{"formula": "Sc3Ru2Ni", "sg": "P4/mmm", "case": "(110) surface, 9.0 Å film", "xc": "vdW-DF-cx", "computed bandgap [eV]": 0.00}
{"formula": "Y3Cu8Ga", "sg": "Cm", "case": "tantalum replacing yttrium (next to 12 Cu, 1 Ga and 3 Y), 1 out of 9", "xc": "r2SCAN meta-GGA", "average DOS within approximately ±0.4 eV of the Fermi level [states/eV per atom]": 0.538}